First-principles data

[LDA] D019 Fe₃Ga in P6₃/mmc, No. 194, uniaxial strain ∥ [0001]: +2%, transverse dimensions constant: magnetic moment = 1.53 μB/atom
[BEEF-vdW] CoAgCu₃ in R3m, No. 160, -3% isotropic strain within the (0001) plane: magnetic moment = 0.32 μB/atom
[AM05] Li₁₄Mn₂O₉ in P3̄, No. 147, +3% isotropic strain within the (0001) plane: magnetic moment = 0.40 μB/atom
[r²SCAN] Ni₅FeCo₄ in P4/mmm, No. 123, constrained to the Mn₅FeCo₄ lattice: magnetic moment = 1.48 μB/atom
[SCAN+rVV10] AuCuFe₂O₄ in P6̄m2, No. 187, constrained to the AgCuFe₂O₄ lattice (remark: doubtful: a control may not isolate what it is meant to, or may not be quite as described): magnetic moment = 1.21 μB/atom
[AM05] Rb₂NiF₄ in I4/mmm, No. 139, magnetic ordering: UUD: magnetic moment = 0.10 μB/atom
[r²SCAN] Na₃ReH₆ in Fm3̄m, No. 225: magnetic moment = 0.20 μB/atom
[r²SCAN] MnSnPAs in I212121 (remark: not the ground state): magnetic moment = 0.98 μB/atom
[HSE] Mn4FeIr3 in I4/mmm: magnetic moment = 2.17 μB/atom
[r²SCAN] Mn₂Co₃NiAu₂N in Fmm2, No. 42: magnetic moment = 1.43 μB/atom
[PBEsol+U] Eu2H3I in P-3m1: magnetic moment = 2.33 μB/atom
[r²SCAN] Fe₂Co₅ in R3̄m, No. 166: magnetic moment = 2.09 μB/atom
[GGA-PBEsol] MoFe₂Pt₃ in P4/mmm, No. 123, -0.8% isotropic strain within the (001) plane: magnetic moment = 1.07 μB/atom
[r2SCANh] CaCoS₂O₈ in C2/m, No. 12, uniaxial strain ε = +1% along [100]: magnetic moment = 0.25 μB/atom
[EV93] Sc4CoAg3 in P4/mmm: magnetic moment = 0.06 μB/atom
[GGA-PBEsol] Pb₂RuTaO₆ in P4/mmm, No. 123: magnetic moment = 0.09 μB/atom